Computed values

According to DD-r²SCAN, a B interstitial (B_{i}) in c-boron nitride (M_tot = 1 μ_B at q = 0, M_tot = 0 μ_B at q = -1) (remark: such values missed their lab check) has a structural relaxation energy of the q = 0 state from the atomic positions of the q = -1 state of 0.54 eV, a Huang–Rhys factor in charge state 0, starting from the geometry of charge state -1 of 3.9, an effective phonon energy ħΩ in charge state 0, along the 0/-1 configuration coordinate of 131 meV, a structural relaxation energy of the q = -1 state from the atomic positions of the q = 0 state of 0.53 eV, a Huang–Rhys factor in charge state -1, starting from the geometry of charge state 0 of 3.8 and an effective phonon energy ħΩ in charge state -1, along the 0/-1 configuration coordinate of 132 meV. According to HSE, substitutional Cl on the P site (ClP) in zinc-blende gallium monophosphide in #216 (M_tot = 0 μ_B at q = +2, M_tot = 1 μ_B at q = +1) (remark: one charge is never the lowest (negative U); such values missed their lab check) has a structural relaxation energy of the q = +2 state from the atomic positions of the q = +1 state of 0.06 eV, a Huang–Rhys factor in charge state +2, starting from the geometry of charge state +1 of 1.9, an effective phonon energy ħΩ in charge state +2, along the +2/+1 configuration coordinate of 23 meV, a structural relaxation energy of the q = +1 state from the atomic positions of the q = +2 state of 0.05 eV, a Huang–Rhys factor in charge state +1, starting from the geometry of charge state +2 of 1.8 and an effective phonon energy ħΩ in charge state +1, along the +2/+1 configuration coordinate of 22 meV.